Within HSE06 hybrid DFT, Bi4CrSi5O18 (Pm) (remark: the magnetic order is undecided) is found to have a net magnetization of 0.1 Bohr magnetons per atom. Heusler Co2ZnGe was studied in r2SCAN meta-GGA, where its shear modulus G equals 85 GPa and its Young's modulus E equals 221 GPa. Within HSE06 hybrid DFT, Sc3O3(AsO4) (#160) is found to have a theoretical band gap Eg of 6.3 eV. Within r2SCAN meta-GGA, Mn2Ga2Sn (#12) is found to have an E_form of the lowest-energy stoichiometric antisite pair of -0.29 eV. Tl2SnSe4 (P21/c) was studied in r2SCAN meta-GGA, where its D_calc equals 5.91 g/cc, its formation energy with respect to competing phases equals 40 meV/atom and its E_coh equals 2.88 eV atom⁻¹. Within r2SCAN+rVV10, Ag2CdSiS4 (#31) is found to have a D_calc of 4.60 g/cc, a formation energy with respect to competing phases of -8 meV/atom and an E_coh of 3.66 eV atom⁻¹. Within r2SCAN, against HSE06's band edges, H_i in zinc-blende CdTe (#216) is found to have a donor ionization energy ΔED from the conduction band edge of 0.28 eV, a deepest defect energy level (above the VBM or below the CBM, whichever is closer) of 0.28 eV, an acceptor transition level relative to the valence band maximum of 1.24 eV and a defect formation energy of interstitial hydrogen in the +1 charge state for EF at the top of the valence band of 0.99 eV. Within r2SCAN meta-GGA, AgNb14O36 (Immm) (remark: the magnetic order is undecided) is found to have a maximum atomic magnetic moment μ_max of 0.33 μB, a magnetic polarization J of 0.02 T, a magnitude of the spin polarisation of the Fermi-level density of states of 27 % and a min(E_non-FM) − EFM of -5 meV per magnetic atom. The (211) surface of Ta2MoIr (Fm-3m) was studied in r2SCAN meta-GGA, where its work function Φ equals 4.1 eV. Ti2Sn3 (#69) was studied in r2SCAN meta-GGA, where its V/N equals 21 A^3/atom. Within r2SCAN+rVV10, the (001) Ag3SbSe4 surface (#121) is found to have an E_vac − E_VBM of 5.4 eV. Within r2SCAN+U, YMnW2O8 (#3) is found to have a formation energy from the elements of -2.6 eV atom⁻¹. Li2CeP2 (#164) was studied in DD-r2SCANH with spin-orbit coupling, where its theoretical band gap Eg equals 1.3 eV. Within the Bethe-Salpeter equation (on r2SCAN's bands), Cs16Hg7SnI8Br24 (#8) is found to have a lowest singlet exciton binding energy from the Bethe–Salpeter equation of 0.650 eV, an energy of the first bright exciton relative to the lowest singlet exciton of 342 meV, a splitting between the lowest singlet and the first non-dark singlet of 12 meV and an E(S1) − E(T1) of 272.9 meV. Within r2SCAN+rVV10, the (120) surface of BaHgGeTe4 (Ama2) (remark: perhaps lowered by a distortion) is found to have a surface formation energy of 0.5 J/m². Within BEEF-vdW, on RPBE's structures, the (111) FeAlB surface (#63) (slab: large) (remark: relaxed again to a b axis 12% longer than its try's) is found to have an adsorption energy ΔE_H calculated with the BEEF-vdW functional of -0.35 eV, an adsorption energy ΔE_ads of CO calculated with the BEEF-vdW functional of -1.55 eV and a BEEF-vdW adsorption energy of H relative to that of CO of 1.20 eV. wurtzite MgSe (P63mc) was studied in HSE06 hybrid DFT, where its theoretical band gap Eg equals 3.7 eV. Experiment gives MgSe (zincblende, F-43m) a band gap of 4.0 eV. RbNaO (#129) was studied in r2SCAN+rVV10, where its theoretical band gap Eg equals 3.0 eV. Within r2SCAN+rVV10, CuCd16Sn15As24P8 (#1) is found to have an incompressibility of 60 GPa. Hg2CdSeS2 (#119) was studied in the study of doping limits (r2SCAN+rVV10, against HSE06's band edges), where its p-type pinning energy relative to the VBM equals 0.04 eV, its CBM energy minus n-type Fermi-level pinning energy equals -0.74 eV and its lower of the two doping limits, each measured into the gap from its band edge equals -0.74 eV. Sr3RhZn3 (C2/m) was studied in r2SCAN meta-GGA, where its D_calc equals 4.91 g/cc, its formation energy with respect to competing phases equals 19 meV/atom, its E_coh equals 2.47 eV atom⁻¹ and its DOS at the Fermi level equals 0.62 per eV per atom. Within r2SCAN meta-GGA, BeRe2O8 (#115) (nonmagnetic calculation) is found to have a V/N of 25 A^3/atom. Mg3V2O8 (Cmce) was studied in r2SCAN meta-GGA, where its single-particle level of the hole polaron measured from the VBM equals 1.69 eV and its self-trapping energy EST of a hole equals 0.603 eV. Within r2SCAN meta-GGA, BaCuAs2O7 (#14) is found to have a maximum atomic magnetic moment μ_max of 0.69 μB, a magnetic polarization J of 0.00 T and a min(E_non-FM) − EFM of -3 meV per magnetic atom. GeSiS4 (#82) was studied in a calculation of effective masses (r2SCAN on HSE06's structure, without spin-orbit coupling), where its electron DOS mass equals 1.25 m_e, its DOS effective mass md* for holes equals 3.78 m_e, its mean hole effective mass mh* equals 1.61 m_e, its minimum energy separation to the next conduction band for states near the CBM equals 1.05 eV, its minimum directional electron effective mass equals 0.64 m_e and its m*e along the heaviest axis equals 1.82 m_e. the (100) BeCdGe2As4 surface (#82) was studied in RPBE, where its H adsorption energy (RPBE) equals 0.37 eV. MgBe2Te3 (#9) was studied in DD-r2SCANH with spin-orbit coupling, where its theoretical band gap Eg equals 2.9 eV. Be35MoO36 (#156) was studied in r2SCAN meta-GGA, where its net magnetization equals 0.0 Bohr magnetons per atom. the (100) Ag2HgGeSe2S2 surface (#5) was studied in HSE06, as a correction to r2SCAN+rVV10 (remark: about 0.3 eV more on a face of like energy), where its ionization energy (HSE06) equals 5.50 eV and its HSE06 electron affinity of the most stable surface equals 4.46 eV. TbPt2Al (#194) was studied in r2SCAN meta-GGA, where its V/N equals 19 A^3/atom. The (100) surface of DyFe2Al2B (P4/mmm) was studied in r2SCAN meta-GGA (remark: on the DyFeB side of (100), next to Dy and Fe), where its r²SCAN co-adsorption energy of adjacent CH4 fragments equals -0.60 eV. Within r2SCAN meta-GGA, H_i in Tm2Rh3Al9 (#63) (remark: 4f moments left out) is found to have a single-atom hydrogen binding energy in the host of 0.38 eV, a relaxation volume of one H interstitial of 0.9 Å³ and a change in total magnetic moment of the cell on adding one H atom of 0.00 μB.